Simulation summary

When orthorhombic AlGaSe₃ (space group No. 36) is calculated with r2SCAN+D3(BJ), the electron effective mass is 0.39 m0. When monoclinic Pb₄AsI₅ (space group No. 12) is calculated with hybrid DFT (HSE06), the formation enthalpy is -0.63 eV atom⁻¹. When orthorhombic RuCo₃Ni (space group No. 63) is calculated with SevenNet-l3i5 (machine-learned potential), the incompressibility is 234 GPa. We ran MACE-MPA-0 (machine-learned potential) on KRb2SnPbCl8 (space group P-1) and found that its volume is 44.6 Å³/atom.